Task: estimate the ωB97M-V/SMD//B3LYP-D4 with no outer waters result for [Fe(C₂O₄)(OH)(H₂O)₃]⁻ dissolved in water (octahedral, quintet, ligand bound by 2 carboxyl O; ligand, in any protonation state: oxalate).
Answer: q_IAO(Fe) 1.39 e, IAO charge on the oxalate ligand -1.79 e, mean IAO charge of the aqua ligands 0.07 e, IAO charge on the hydroxide ligand -0.79 e, intrinsic atomic orbital (IAO) charge of the most positive hydrogen 0.427 e and spin population at the Fe center 3.76